compound	system	method	remark	segregation energy from a substitutional site in bulk Cu (negative if bound) [eV]
V solute atom at the Σ3 (112) symmetric tilt grain boundary about [11̄0] in fcc Cu	solute at the Cu site with the most free volume, 1 atom per 0.63 nm²	DFT (r2SCAN)	this method missed its lab check	-0.16